formula & system & method & remark & result \\
\hline
clean Cu(100) single-crystal surface & ordered monolayer of the phosphonic acid C10H6F17O3P (R-PO(OH)2 → RPO3* + H2, R = 1H,1H,2H,2H-perfluorodecyl), 2.25 molecules per nm², 1 per cell & r2SCAN+rVV10 on rev-vdW-DF2 geometries & this kind of calculation missed its lab check; such changes were mostly too negative & work function change upon coating 1.44 eV \\
Si(100)-(2×1), with one H on each dimer atom & ordered monolayer of the alkene C8H7F9 (Si-H* + R-CH=CH2 → Si-CH2CH2R*, R = 1H,1H,2H,2H-perfluorohexyl), 3.38 molecules per nm², 2 per cell & r2SCAN+rVV10 on rev-vdW-DF2 geometries & this kind of calculation missed its lab check; such changes were mostly too negative & change in work function after coating, taken as the vacuum-level step with band bending neglected 0.60 eV \\
bare Cu2O(111) & ordered monolayer of the amine C6H7N (R-NH2 → RNH2*, R = phenyl), 4.84 molecules per nm², 3 per cell & BEEF-vdW on rev-vdW-DF2 geometries & this kind of calculation missed its lab check; such changes were mostly too negative; a non-stoichiometric surface may be more stable; not every molecule is bonded to the surface; includes a rearrangement of the surface & change in work function after coating, taken as the vacuum-level step with band bending neglected -1.61 eV \\
bare monoclinic HfO2(001) & ordered monolayer of the alcohol C8H18O (R-OH → RO* + H*, R = octyl, H* on a surface anion), 3.79 molecules per nm², 1 per cell & r2SCAN+rVV10 on rev-vdW-DF2 geometries & this kind of calculation missed its lab check; such changes were mostly too negative & change in work function after coating, taken as the vacuum-level step with band bending neglected -1.39 eV \\
hydroxylated α-quartz SiO2(0001) (9.7 geminal silanols/nm²) & ordered monolayer of the silanetriol C12H12O3Si (O-H* + R-Si(OH)3 → O-Si(OH)2R* + H2O, R = biphenyl-4-yl), 3.25 molecules per nm², 2 per cell & optB88-vdW on rev-vdW-DF2 geometries & this kind of calculation missed its lab check; such changes were mostly too negative; the silanes aren't cross-linked & change in work function after coating, taken as the vacuum-level step with band bending neglected -1.04 eV \\
clean α-Al2O3(0001) surface & ordered monolayer of the thiol C12H23F3S (R-SH → RS* + H*, R = 12,12,12-trifluorododecyl, H* on a surface anion), 3.41 molecules per nm², 2 per cell & rev-vdW-DF2 & this kind of calculation missed its lab check; such changes were mostly too negative & change in work function after coating, taken as the vacuum-level step with band bending neglected 2.31 eV \\
clean Ag(111) single-crystal surface & ordered monolayer of the thiol C11H24S (R-SH → RS* + ½ H2, R = undecyl), 3.97 molecules per nm², 2 per cell & optB88-vdW on rev-vdW-DF2 geometries & this kind of calculation missed its lab check; without the metal adatoms that real thiolates bind; such changes were mostly too negative; noisy by about 0.05 eV & work function change upon coating -0.68 eV \\
clean Mo(110) single-crystal surface & ordered monolayer of the phosphonic acid C4H11O3P (R-PO(OH)2 → RPO3H* + ½ H2, R = butyl), 3.58 molecules per nm², 1 per cell & optB88-vdW on rev-vdW-DF2 geometries & this kind of calculation missed its lab check; such changes were mostly too negative; noisy by about 0.05 eV & work function change upon coating -1.80 eV \\